clean TiN(100) surface, reaction Ru(cymene)(chd) → Ru(chd)* + cymene* (Ru(cymene)(chd) = (1,3-cyclohexadiene)(p-cymene)ruthenium) at a full inhibitor layer of butanethiol (bound by BuSH → C4H9S* + ½ H2; 5.6 per nm²), A = 1.78 nm² per cell / r²SCAN+rVV10 (remark: not checked against measurements; a structure isn't fully relaxed; a surface atom is drawn up, over an unknown barrier; its electronic state is in doubt; the reference layer relaxed to a lower form; the top may be a constrained point on the way into the layer) / ΔETS (vs. separated reactants) 8.08 eV / ΔETS = ETS(with inhibitor) − ETS(without inhibitor), best site on each surface 8.26 eV
amorphous HfO2 surface bearing 6.7 OH groups per nm², reaction O-[C3H9Si]* + GaMe3 → O-GaMe2* + [C3H9Si]Me (GaMe3 = trimethylgallium) at a full inhibitor layer of (dimethylamino)trimethylsilane (bound by SiMe3(NMe2) + H* → SiC3H9* + C2H7N; 2.5 per nm²), surface cell area 1.19 nm², p = 10 Pa / transition-state theory on optB88-vdW//r²SCAN+rVV10 (remark: not checked against measurements; one patch of a glass that a learned potential made; with estimated vibrations) / log10 of the rate constant from the adsorbed state in s⁻¹ at 250 °C -10.4
non-crystalline SiO2 with an areal fluorine density of 4.1 atoms nm⁻², reaction Ru(PhEt)(Et-chd) → Ru(PhEt)* + Et-chd (Ru(PhEt)(Et-chd) = (1-ethyl-1,4-cyclohexadiene)(ethylbenzene)ruthenium), A = 1.45 nm² per cell / HSE06-D3(BJ)//r²SCAN+rVV10 (remark: not checked against measurements; a structure isn't fully relaxed; one patch of a glass that a learned potential made; the slab has a lower form) / ΔE, separated reactants → separated products 2.68 eV
clean W(110) surface, isopropoxodimethylaluminium adsorbed on a full inhibitor layer of aniline (bound by aniline → C6H6N* + ½ H2; 2.7 per nm²), A = 1.48 nm² per cell / transition-state theory on optB88-vdW//r²SCAN+rVV10 (remark: not checked against measurements; with estimated vibrations) / activation energy for molecular desorption from the Arrhenius equation at 250 °C 1.31 eV / log10(k_des/s⁻¹) for molecular desorption at 150 °C 4.3 / log10(k_des/s⁻¹) for molecular desorption at 250 °C 7.3 / log10(k_des/s⁻¹) for molecular desorption at 350 °C 9.3
Ru(0001), with a quarter layer of O in hcp hollows (2×2), reaction MoCl5 → MoCl4* + Cl*, 1.01 nm² cell, gas at 10 Pa / transition-state theory on rev-vdW-DF2//r²SCAN+rVV10 (remark: this method missed its lab check on sticking probabilities) / lg(r_net / s⁻¹) per site, competing pathways excluded, T = 150 °C 4.1 / lg(r_net / s⁻¹) per site, competing pathways excluded, T = 250 °C 3.9 / lg(r_net / s⁻¹) per site, competing pathways excluded, T = 350 °C 3.5 / lg(r_net / s⁻¹) per site, competing pathways excluded, T = 450 °C 3.1